Calculated properties

r2SCAN on HSE06 geometries predicts that a hydrogen interstitial defect neighboring boron at the silicon position in hafnon (HfSiO₄) (charge +1, spin 1/2, about C1 symmetry, nucleus: H with 1 O at 0.98 Å and 1 Hf at 2.55 Å, part of the defect, 2.71 Å from the atom with the most spin) has an isotropic component of the ¹H hyperfine tensor of 0.24 MHz, a ¹H anisotropic hyperfine constant b (A∥ = a + 2b) of 2.78 MHz and an atomic spin population (Voronoi partitioning) of 0.000 electrons.
DD-PBE0 on HSE06 geometries gives a hydrogen interstitial defect neighboring a beryllium substitutional in cubic diamond (C) (charge 0, spin 1/2, about Cs symmetry, nucleus: H with 1 C at 1.10 Å and 1 Be at 1.25 Å, part of the defect, 1.65 Å from the atom with the most spin) (remark: probably depends on the cell's size) an isotropic component of the ¹H hyperfine tensor of -21.3 MHz, a ¹H anisotropic hyperfine constant b (A∥ = a + 2b) of 14.1 MHz and an atomic spin population (Voronoi partitioning) of 0.027 electrons.
DD-PBE0 on HSE06 geometries predicts that a hydrogen interstitial defect neighboring carbon at the boron position in cubic BN (F-43m) (charge +1, spin 1/2, about C3v symmetry, nucleus: H with 1 N at 1.04 Å and 1 C at 1.27 Å, part of the defect, 1.27 Å from the atom with the most spin) has an isotropic component of the ¹H hyperfine tensor of -80.3 MHz, a ¹H anisotropic hyperfine constant b (A∥ = a + 2b) of 73.2 MHz and an atomic spin population (Voronoi partitioning) of 0.110 electrons.